First-principles data

| Crystal | System | Method | Remark | Result |
|---|---|---|---|---|
| gas-phase reaction HCl + Si(NH2)3 → H + SiCl(NH2)3 | second reactant: a molecular model of a K centre, which is a threefold Si with an unpaired electron; surface modeled: silicon nitride | ωB97M-V//ωB97X-D3(BJ) | not checked against measurements | enthalpy of activation at 298 K (doublet pathway, from separated reactants) 31.2 kJ/mol |
| gas-phase reaction SiH3(vinyl) → SiH2 + C2H4 | - | PBE0-D3(BJ) | not checked against measurements | one-step enthalpic barrier at 298 K 261.1 kJ/mol; ΔS‡ (298 K, 1 bar), one step 4 J/(mol K) |
| the gas-phase reaction Ru(acac)3 + NH3 → Ru(NH2)(acac)2 + Hacac | acac: acetylacetonato | ωB97M-V//PBE0-D3(BJ) | not checked against measurements; the saddle lies below the separated products; a lower saddle may have been missed; the barrier from the reactants' complex may be much higher | ΔH‡ (298 K), one step, relative to separated reactants 105.0 kJ/mol; apparent Gibbs free energy barrier of the single step at 298 K and 1 bar, relative to infinitely separated reactants 148 kJ/mol; apparent Gibbs free energy barrier of the single step at 500 K and 1 bar, relative to infinitely separated reactants 178 kJ/mol; apparent Gibbs free energy barrier of the single step at 700 K and 1 bar, relative to infinitely separated reactants 208 kJ/mol |
| gas-phase reaction Al(OMe)3 + NH3 → Al(NH2)(OMe)2 + MeOH | - | CCSD(T)//PBE0-D3(BJ) | not checked against measurements; the saddle lies below the separated products; the reactants first form a complex; the barrier from the reactants' complex may be much higher | ΔH‡ (298 K), one step, relative to separated reactants -28.2 kJ/mol |
| the gas-phase reaction ZnCl(OEt) → ZnCl(OH) + C2H4 | - | ωB97M-V//PBE0-D3(BJ) | not checked against measurements | one-step enthalpic barrier at 298 K 250.3 kJ/mol; one-step activation free energy at 298 K and 1 bar 251 kJ/mol; one-step activation free energy at 500 K and 1 bar 251 kJ/mol; one-step activation free energy at 700 K and 1 bar 251 kJ/mol |
| gas-phase reaction Ru(C2H5)Cp(CO)2 + SiF(OSiH3)3 → RuCpF(CO)2 + Si(OSiH3)3(CH2CH3) | second reactant: a molecular model of a fluoride; surface modeled: silica | PBE0-D3(BJ)//ωB97X-D3(BJ) | not checked against measurements; part of the path wasn't followed, so the barrier may be higher | enthalpic barrier at 298 K from infinitely separated reactants along the singlet reaction path 196.0 kJ/mol |
| gas-phase silylation SiH2Cl2 + SiH2Cl2 → SiHCl2SiHCl2 + H2 | - | ωB97M-V//ωB97X-D3(BJ) | not checked against measurements | enthalpic barrier at 298 K from infinitely separated reactants along the singlet reaction path 280.2 kJ/mol |
| gas-phase reaction Al(dmap)(CH3)2 → Al(CH3N(CH2)CH2CH(CH3)O)(CH3) + CH4 | dmap: 1-dimethylamino-2-propoxide | RPBE//PBE0-D3(BJ) | the same calculation in ωB97M-V missed its lab check on main-group barriers | enthalpy barrier at 298 K for one step 211.7 kJ/mol |